Computed values

We ran PBEsol+DMFT on CdFe3 (Cmmm, no. 65) (remark: doubtful: the cells may differ in a second way, such as a distortion that only some of them made, so their differences needn't come from the stated change) and found that its maximum long-time d-shell magnetic moment in the paramagnetic phase is 1.956 μB and its largest equal-time local magnetic moment of any d shell is 2.398 μB.